Computed values

| Crystal | System | Theory | Remark | Isotropic hyperfine coupling a_iso of gallium-69 [MHz] | Principal hyperfine parameter Aii(⁶⁹Ga), smallest by absolute value [MHz] | ⁶⁹Ga hyperfine principal value (intermediate in magnitude) [MHz] | ⁶⁹Ga hyperfine tensor eigenvalue of greatest magnitude [MHz] |
|---|---|---|---|---|---|---|---|
| amorphous InGaZnO4 | Ga atom (neighbours O at 1.83, 1.85, 1.88 and 1.90 Å; nearest metal In at 3.02 Å; 4.47 Å from the defect) at an O vacancy (charge +1; the missing O was bonded to 2 In and 2 Ga; nearest metals In at 2.0 Å, Ga at 2.1 Å, Ga at 2.3 Å, In at 2.6 Å and Zn at 2.9 Å) | LAK on r²SCAN geometries | not checked against measurements; a learned potential made the glass; it may ionize in a larger cell; the isotropic part lacks core polarization; this form is never the stable one in HSE06 | 156 | 150 | 150 | 169 |
| am-Ga2O3 | Ga atom (neighbours O at 1.85, 1.86, 1.88 and 1.90 Å; nearest metal Ga at 2.85 Å; 1.86 Å from the defect) at an O vacancy (charge +1; the missing O was bonded to 3 Ga; nearest metals Ga at 1.7 Å, Ga at 1.9 Å, Ga at 2.0 Å, Ga at 3.1 Å and Ga at 3.4 Å) | r2SCAN meta-GGA | not checked against measurements; a learned potential made the glass; this method's Ga and In couplings were 30 to 70% too small in two measured radicals; the isotropic part lacks core polarization; this form is never the stable one in HSE06 | 260 | 249 | 250 | 281 |
| amorphous gallium zinc oxide with an atomic Ga:Zn ratio of 5:1 | Ga atom (neighbours O at 1.82, 1.85 and 1.86 Å; H at 1.67 Å; nearest metal Ga at 3.07 Å; 1.67 Å from the defect) at an O vacancy holding one H (charge 0; as H on metal; the missing O was bonded to 3 Ga; nearest metals Ga at 1.8 Å, Ga at 1.9 Å, Ga at 2.8 Å, Ga at 2.9 Å and Zn at 3.4 Å) | HSE06 on r²SCAN geometries | not checked against measurements; a learned potential made the glass; the structure isn't a minimum in HSE06; this method's Ga and In couplings were 30 to 70% too small in two measured radicals; the isotropic part lacks core polarization; this form is never the stable one in HSE06 | 360 | 337 | 338 | 407 |
| amorphous In-Ga-Zn oxide (In:Ga:Zn = 1:4:1) | Ga atom (neighbours O at 1.81, 1.85, 1.87 and 1.90 Å; nearest metal Ga at 3.19 Å; 6.79 Å from the defect) at an O vacancy holding one H (charge 0; as H on metal; the missing O was bonded to 1 In, 2 Ga and 1 Zn; nearest metals Ga at 1.8 Å, Zn at 2.1 Å, In at 2.3 Å, Ga at 2.5 Å and Ga at 3.5 Å) | r2SCAN meta-GGA | not checked against measurements; a learned potential made the glass; it may ionize in a larger cell; this method's Ga and In couplings were 30 to 70% too small in two measured radicals; the isotropic part lacks core polarization; this form is never the stable one in HSE06 | 211 | 207 | 208 | 219 |
| amorphous gallium zinc oxide with an atomic Ga:Zn ratio of 2:1 | Ga atom (neighbours O at 1.91, 1.91, 1.95, 1.98 and 2.04 Å; H at 1.91 Å; nearest metal Ga at 2.79 Å; 1.91 Å from the defect) at interstitial H (charge 0; as H on metal; nearest metals Zn at 1.7 Å, Ga at 1.9 Å, Ga at 2.6 Å, Zn at 2.8 Å and Ga at 3.4 Å) | HSE06 on r²SCAN geometries | a learned potential made the glass; the structure isn't a minimum in HSE06; this method's Ga and In couplings were 30 to 70% too small in two measured radicals; the isotropic part lacks core polarization; this form is never the stable one in HSE06 | -149 | -128 | -158 | -161 |
| amorphous gallium zinc oxide with an atomic Ga:Zn ratio of 1:1 | Ga atom (neighbours O at 1.84, 1.85, 1.86 and 1.95 Å; nearest metal Zn at 2.76 Å; 4.65 Å from the defect) at an O vacancy (charge +1; the missing O was bonded to 1 Ga and 2 Zn; nearest metals Zn at 1.6 Å, Zn at 2.0 Å, Ga at 2.8 Å, Ga at 3.2 Å and Ga at 3.4 Å) | LAK on r²SCAN geometries | not checked against measurements; a learned potential made the glass; the isotropic part lacks core polarization; this form is never the stable one in HSE06 | 43.8 | 42.5 | 42.7 | 46.3 |